SnGa2Sc8 [C2/m] was studied in r²SCAN, where its first-neighbor distance r(Sc–Ga) equals 2.79 Å and its first-neighbor distance r(Sc–Sn) equals 3.07 Å. Within r²SCAN, ScCaSi2 [Amm2] is found to have a closest Si–Si contact distance of 2.42 Å, a first-neighbor distance r(Sc–Si) of 2.88 Å and a first-neighbor distance r(Ca–Si) of 2.89 Å. RbAgUTe3 [Cmcm] was studied in r2SCAN+rVV10, where its first-neighbor distance r(Ag–Te) equals 2.76 Å, its first-neighbor distance r(U–Te) equals 3.08 Å and its first-neighbor distance r(Rb–Te) equals 3.65 Å. Within r²SCAN, Ce8CN3Cl4 [R-3m] is found to have a first-neighbor distance r(Ce–N) of 2.51 Å, a first-neighbor distance r(Ce–C) of 2.55 Å and a first-neighbor distance r(Ce–Cl) of 3.04 Å. Within r²SCAN, RhZnCuF6 [P42nm] is found to have a first-neighbor distance r(Rh–F) of 2.02 Å, a first-neighbor distance r(Zn–F) of 2.02 Å and a first-neighbor distance r(Cu–F) of 2.07 Å. Within r²SCAN, ordered SnTa0.5Nb0.5S2 [P-6m2] is found to have a first-neighbor distance r(Nb–S) of 2.47 Å, a first-neighbor distance r(Ta–S) of 2.47 Å and a first-neighbor distance r(Sn–S) of 2.79 Å. Within r²SCAN, Ga4AuSr2Ge3 [P-4m2] is found to have a first-neighbor distance r(Ga–Ge) of 2.55 Å, a first-neighbor distance r(Au–Ga) of 2.63 Å and a first-neighbor distance r(Sr–Au) of 3.40 Å. AgIrCa4 [C2/c] was studied in r²SCAN, where its first-neighbor distance r(Ca–Ir) equals 2.90 Å and its first-neighbor distance r(Ca–Ag) equals 3.13 Å.